| compound | case | functional | remark | bond dissociation energy at 0 K [eV] |
|---|---|---|---|---|
| gas-phase dissociation NiCl2(py) → NiCl(py) + Cl | py: pyridine | PBE0-D3(BJ)//ωB97X-D3(BJ) | not checked against measurements | 3.42 |
| the gas-phase dissociation Y(MeCp)3 → Y(MeCp)2 + MeCp | - | r2SCAN-D4//ωB97X-D3(BJ) | not checked against measurements | 3.78 |
| the gas-phase dissociation HfCl3(OAc) → HfCl3 + OAc | - | PBE0-D3(BJ)//ωB97X-D3(BJ) | not checked against measurements | 5.46 |
| gas-phase dissociation SiMe2Br → SiMe2 + Br | - | r2SCAN-D4//ωB97X-D3(BJ) | not checked against measurements | 3.45 |
| gas-phase dissociation NEt3 → CH3CH2N(CH2)CH2CH3 + CH3 | parent molecule: triethylamine | B2GP-PLYP-D3(BJ)//ωB97X-D3(BJ) | not checked against measurements | 3.25 |
| cleavage of the FeO(OH)–OH bond in gas-phase FeO(OH)₂ | - | B2GP-PLYP-D3(BJ)//ωB97X-D3(BJ) | not checked against measurements; the double hybrid and the other functionals disagree; spin-contaminated; a ground state's spin is unsure | 1.89 |
| splitting of a free CHFCl₂ molecule into neutral CHFCl and Cl fragments | - | CCSD(T)//ωB97X-D3(BJ) | not checked against measurements | 3.41 |
| the gas-phase dissociation GeH3F → GeH2F + H | - | r2SCAN-D4//ωB97X-D3(BJ) | not checked against measurements | 3.45 |
| gas-phase dissociation SeHMe → SeMe + H | - | r2SCAN-D4//ωB97X-D3(BJ) | not checked against measurements | 3.12 |
| gas-phase dissociation TeMeBr → TeMe + Br | - | r2SCAN-D4//ωB97X-D3(BJ) | not checked against measurements | 2.20 |
| splitting of a free SO₂Br₂ molecule into neutral SOBr₂ and O fragments | - | B2GP-PLYP-D3(BJ)//ωB97X-D3(BJ) | not checked against measurements | 3.85 |
| gas-phase dissociation SiI(OMe)3 → SiI(OMe)2 + OCH3 | - | B2GP-PLYP-D3(BJ)//ωB97X-D3(BJ) | not checked against measurements | 5.09 |
| gas-phase dissociation AlH(NEtMe) → Al(NEtMe) + H | - | PBE0-D3(BJ)//ωB97X-D3(BJ) | not checked against measurements | 1.79 |
| splitting of a free AlClI molecule into neutral AlCl and I fragments | - | PBE0-D3(BJ)//ωB97X-D3(BJ) | not checked against measurements | 1.75 |
| cleavage of the BCl₂–NCO bond in gas-phase BCl₂(NCO) | - | PBE0-D3(BJ)//ωB97X-D3(BJ) | not checked against measurements | 5.62 |
| splitting of a free SbH₂I molecule into neutral SbH₂ and I fragments | - | ωB97M-V//ωB97X-D3(BJ) | not checked against measurements | 2.00 |